monoclinic AgAl<sub>7</sub> intermetallic in C2/m (in the CuAl<sub>7</sub> lattice) was studied in r²SCAN, where its ρ(300 K) equals 5.2 uOhm cm.

Within r²SCAN, cubic HfCu<sub>4</sub>Zn intermetallic in F-43m (remark: doubtful) is found to have a ρ(300 K) of 26.3 uOhm cm.

cubic Na in Im-3m ((111)-plane biaxial strain: -2.25%) was studied in r²SCAN, where its ρ(300 K) equals 2.9 uOhm cm. Experimentally, unstrained Na (Im-3m) has a resistivity of 4.35 μΩ cm (273 K, printed as conductivity).

Within PBEsol, rhombohedral AlGaNAs in R3m is found to have a ρ(300 K) of 48.4 uOhm cm.

Within r²SCAN, trigonal Ti<sub>4</sub>CN<sub>3</sub> in P-3m1 is found to have a ρ(300 K) of 27.8 uOhm cm.

Within PBEsol, orthorhombic ordered Ta<sub>0.5</sub>Nb<sub>0.5</sub>GeSi in Amm2 is found to have a ρ(300 K) of 10.7 uOhm cm.

HfTiW6 in Cmmm was studied in PBEsol, where its ρ(300 K) equals 8.8 uOhm cm.

HfTaNbC3 in P3m1 (-1.2% biaxial strain in the (11-20) plane) was studied in PBEsol, where its ρ(300 K) equals 17.9 uOhm cm.

hexagonal TaSiC<sub>2</sub> in P6<sub>3</sub>mc was studied in PBEsol, where its ρ(300 K) equals 30.8 uOhm cm.

Within PBEsol, tetragonal TiRhCu<sub>2</sub> intermetallic in P4/mmm is found to have a ρ(300 K) of 37.6 uOhm cm.

Within r²SCAN, TaV5C3 in R3 is found to have a ρ(300 K) of 26.0 uOhm cm.

hexagonal Y<sub>3</sub>CuSi<sub>2</sub>Al<sub>3</sub> in P-62m was studied in PBEsol, where its ρ(300 K) equals 36.4 uOhm cm.

Within PBEsol, D022 Pd<sub>3</sub>Ta is found to have a ρ(300 K) of 9.7 uOhm cm.

Within r²SCAN, hexagonal Nb<sub>4</sub>ZnSnC<sub>2</sub> (niobium zinc tin carbide) in P-6m2 is found to have a ρ(300 K) of 47.7 uOhm cm.

CaRh2Zn2B in P4/mmm was studied in r²SCAN, where its ρ(300 K) equals 23.1 uOhm cm.

Within PBEsol, CaCdCu4 in F-43m is found to have a ρ(300 K) of 12.7 uOhm cm.

orthorhombic Ta<sub>2</sub>PtPd intermetallic in Cmmm was studied in PBEsol, where its ρ(300 K) equals 12.4 uOhm cm.

trigonal MgPdInSn intermetallic in P3m1 was studied in PBEsol, where its ρ(300 K) equals 13.7 uOhm cm.

cubic PdSiTe in F-43m was studied in PBEsol, where its ρ(300 K) equals 44.9 uOhm cm.

Within r²SCAN, Hf2GaB6 in P6/mmm is found to have a ρ(300 K) of 16.5 uOhm cm.

Within PBEsol, tetragonal ordered PdGe<sub>0.2</sub>Si<sub>0.8</sub> in P4/mmm (in the Ru<sub>5</sub>GeSi<sub>4</sub> lattice) is found to have a ρ(300 K) of 11.7 uOhm cm.

tetragonal Ca<sub>2</sub>AuAl<sub>7</sub> intermetallic in P4mm was studied in r²SCAN, where its ρ(300 K) equals 15.0 uOhm cm.

BaAu in P63/mmc was studied in r²SCAN, where its ρ(300 K) equals 28.1 uOhm cm.

Within PBEsol, tetragonal TiRu<sub>4</sub>Zn<sub>2</sub>Ge (titanium ruthenium zinc germanide) in P4/mmm is found to have a ρ(300 K) of 19.0 uOhm cm.

Within r²SCAN, MoCu2Al in P4/mmm is found to have a ρ(300 K) of 20.6 uOhm cm.

Within r²SCAN, trigonal TiCo<sub>2</sub>P<sub>2</sub> (titanium cobalt phosphide) in P-3m1 is found to have a ρ(300 K) of 27.9 uOhm cm.

rhombohedral ZrMo<sub>2</sub>N<sub>3</sub> (zirconium molybdenum nitride) in R32 was studied in r²SCAN, where its ρ(300 K) equals 63.0 uOhm cm.

YScCTe in P-6m2 (on the lattice of YScCSe) was studied in PBEsol, where its ρ(300 K) equals 30.0 uOhm cm.

tetragonal Zr<sub>3</sub>CuZn<sub>2</sub> intermetallic in P4mm was studied in PBEsol, where its ρ(300 K) equals 54.6 uOhm cm.

hexagonal Ta<sub>3</sub>ZrN<sub>4</sub> (tantalum zirconium nitride) in P-6m2 was studied in PBEsol, where its ρ(300 K) equals 24.4 uOhm cm.

tetragonal TaZn<sub>2</sub>Sb (tantalum zinc antimonide) in I-4m2 was studied in r²SCAN, where its ρ(300 K) equals 29.2 uOhm cm.

monoclinic NbAl intermetallic in Cm was studied in r²SCAN, where its ρ(300 K) equals 127.5 uOhm cm.